Computed values

RhGdBr₆ (space group No. 5) by r²SCAN+rVV10 → atomic volume 30 Å^3/atom
AgTlLiBr₃ (space group No. 11) by r²SCAN+rVV10 → atomic volume 27 Å^3/atom
MnBa₂O₃F (space group No. 129) by r²SCAN+U → atomic volume 16 Å^3/atom
Y6FeSn2 (space group P-62m) by DFT (r2SCAN) → atomic volume 28 Å^3/atom
Al₉Co₂Sr (space group No. 191) by DFT (r2SCAN) → atomic volume 17 Å^3/atom
PtLa₂P (space group No. 166) by r²SCAN+rVV10 → atomic volume 27 Å^3/atom
Np₂UCs₃S₆ (space group No. 12) by r²SCAN+rVV10 → atomic volume 30 Å^3/atom
Y₇AsP₅ (space group No. 63) by DFT (r2SCAN) → atomic volume 24 Å^3/atom